DFT results

4H-SiC, Mg on the Si site adjacent to vanadium on the Si site, 4H polytype, charge 0, spin 1/2, on the hexagonal site of Si and the quasi-cubic site of Si, about C1 symmetry, nucleus: C with 3 Si at 1.85 to 1.86 Å and 1 Mg at 2.16 Å, with the most spin by DD-PBE0 on HSE06 geometries → isotropic ¹³C hyperfine coupling a 33.0 MHz, axial ¹³C hyperfine coupling b (A∥ = a + 2b) 40.9 MHz, net spin on the atom (in its Voronoi cell) 0.425 electrons